DFT results

compound & space group & system & functional & result \\
\hline
HfNV₂ & Cmc2₁, orthorhombic & - & PBEsol & density of states within about 0.2 eV of the Fermi level 0.842 states/eV per atom \\
HfS₂Se₄Ta₂ & P3m1, trigonal & (0001) in-plane biaxial strain of +4.5%, no out-of-plane cell relaxation & r2SCAN+D3(BJ) & density of states within about 0.2 eV of the Fermi level 0.644 states/eV per atom; energy relative to the unstrained cell 57.31 meV/atom; mean in-plane stress, positive in tension 8.317 GPa \\
Ru2AgCu5 & P3m1 & +3% uniaxial strain along [0001] & LDA & density of states within about 0.2 eV of the Fermi level 0.776 states/eV per atom; energy relative to the unstrained cell 8.124 meV/atom; uniaxial stress, positive in tension 7.213 GPa \\
CoTi & Pm3̄m, cubic & - & HSE06 & density of states within about 0.2 eV of the Fermi level 0.296 states/eV per atom; spin polarisation near the Fermi level 60.02 %; largest spin moment on one atom 1.598 μB \\
rock-salt YS & Fm-3m & - & PBEsol & density of states within about 0.2 eV of the Fermi level 0.433 states/eV per atom; mean Fermi velocity 9.160 10⁵ m/s \\
A15 Nb₃Sn & Pm3̄n, cubic & uniaxial ε_[001] = +2.4%, ε_⊥ = 0 & HSE06 & density of states within about 0.2 eV of the Fermi level 0.886 states/eV per atom; energy relative to the unstrained cell 0.343 meV/atom; uniaxial stress, positive in tension 4.401 GPa \\
ordered MgBeS₁.₅Te₀.₅ & Pmmm, orthorhombic & - & PBEsol & density of states within about 0.2 eV of the Fermi level 0.094 states/eV per atom \\
Ge₃Ni₂Pd₄ & Amm2, orthorhombic & (001) in-plane biaxial strain of +2%, no out-of-plane cell relaxation & SG4 & density of states within about 0.2 eV of the Fermi level 0.341 states/eV per atom \\
Ir₂Si₂Sr & I4/mmm, tetragonal & uniaxial strain ε = -3% along [100] & HSE06 & density of states within about 0.2 eV of the Fermi level 0.207 states/eV per atom \\
Au₂Sr & P6/mmm, hexagonal & - & WC & density of states within about 0.2 eV of the Fermi level 0.315 states/eV per atom; mean Fermi velocity 8.030 10⁵ m/s \\
In₄NSb₃ & R3m, rhombohedral & under 6 GPa pressure & r2SCAN & density of states within about 0.2 eV of the Fermi level 0.155 states/eV per atom \\
CdPb₃Se₄ & P4/mmm, tetragonal & uniaxial strain ε = -1.5% along [110] & MS-B86bl & density of states within about 0.2 eV of the Fermi level 0.018 states/eV per atom \\